Simulation summary

We ran r2SCAN with a full core hole on an O atom (of a hydroxyl; neighbours Zn at 1.87 Å (which has 4 O), Zn at 1.93 Å (4 O); H at 0.972 Å; 0.97 Å from the defect) at interstitial H (charge +1; as a hydroxyl; nearest metals Zn at 2.4 Å, Zn at 2.5 Å, Ga at 2.6 Å, Zn at 2.7 Å and Ga at 3.4 Å) in amorphous Ga-Zn oxide (Ga:Zn = 1:2) (remark: such values missed their lab check; a learned potential made the glass; includes a lasting rearrangement of the glass) and found that its O K-edge onset energy relative to that of the same atom in the defect-free cell is 2.05 eV and its shift in the center of gravity of the O K-edge absorption relative to the same atom without the defect is 0.77 eV.
We ran r2SCAN+rVV10 on fluorinated bixbyite Y2O3(111), with 3.1 bridging F per nm², after adsorbing 1.0 HF per nm² (1.94 nm² cell) (remark: from a provisional projection) and found that its mean back-bond ICOHP before the modification step for surface yttrium that takes up 1 added F (only bonds to fluorine and oxygen that remain intact) is -3.64 eV and its mean back-bond ICOHP after the modification step for surface yttrium bearing 1 added F (intact bonds to fluorine and oxygen only) is -3.32 eV.
We ran HSE06 on a defect pair of substitutional carbon on the oxygen site and substitutional germanium on the zirconium site in monoclinic ZrO2 in P2_1/c (charge +1, spin 1/2, on the O site with 4 Zr at a mean 2.21 Å, about C1 symmetry, nucleus: O with 3 Zr at 2.01 to 2.16 Å, 3.11 Å from the atom with the most spin) (remark: this charge is never the stable one) and found that its isotropic part of the ¹⁷O hyperfine tensor is -3.67 MHz, its anisotropic part b of the ¹⁷O hyperfine interaction (A∥ = a_iso + 2b) is -2.25 MHz, its net unpaired spin inside the atomic Voronoi polyhedron is 0.016 electrons and its integrated p spin density inside the atomic PAW sphere is 0.010 electrons.
When Cu on B's site in zinc-blende BP in F-43m (charge -2, no free-carrier scattering) is calculated with HSE06 (partly with r2SCAN force constants) + T-matrix and Boltzmann transport (remark: the same calculation in r2SCAN missed its lab check on dopants that give free carriers; from a small supercell, whose images affect the defect strongly), the lattice thermal conductivity at 300 K for a defect concentration of 1 × 10¹⁷ cm⁻³ is 530 W/(m·K), the κL at 300 K with 1 × 10¹⁸ defects/cm³ is 492 W/(m·K), the κL at 300 K with 1 × 10¹⁹ defects/cm³ is 361 W/(m·K), the lattice heat conductivity for 1 × 10²⁰ defects per cubic centimetre at 300 K is 169 W/(m·K) and the lattice part of the thermal conductivity at 300 K with 1 × 10²¹ defects per cm³ is 57.8 W/(m·K).
We ran RPBE on the •Ga≡N3 defect near the interface of SiO2 on polar-face Al0.25Ga0.75N (0.6 Å into the Al0.25Ga0.75N from interface 1, the metal face, (0001), of Al0.25Ga0.75N against SiO2, total charge 0, reaction: among the atoms of Ga• + HCl, a step that breaks Ga-Cl, Ga-H, Ga-O and Cl-H and forms Al-Cl and O-H) (remark: one path at one site in one model; may include a change elsewhere in the stack; not checked against measurements) and found that its total-energy change from initial to final state is -1.08 eV.
We ran harmonic transition-state theory on rev-vdW-DF2 on the reaction N2H4* + I* → NH2NH* + HI* on Cu(111) (remark: this method missed its lab check on barriers; the path's real top is probably higher; only an estimate, as no saddle converged) and found that its log10(k_rev/s⁻¹) at 300 °C, per site at unit coverages is 12.2.
We ran rev-vdW-DF2 on an ordered monolayer of the sulfonic acid C6H6O3S (R-SO3H → RSO3* + ½ H2, R = phenyl) on bare Ru(0001) surface (molecular coverage 3.97 nm⁻², 2 per periodic cell) (remark: this kind of calculation missed its lab check; such tilts were far too large) and found that its mean θ_tilt (tail axis to surface normal) is 1 deg.
When an O atom (bonded to 4 Zn at 1.97 to 2.09 Å) in amorphous Ga-Zn-O with Ga:Zn = 1:5 (quenched sample no. 3, free of defects) is calculated with LAK on r2SCAN geometries (remark: such values missed their lab check; a learned potential made the glass), the electric quadrupole coupling constant C_Q of the O-17 nucleus is 2.18 MHz.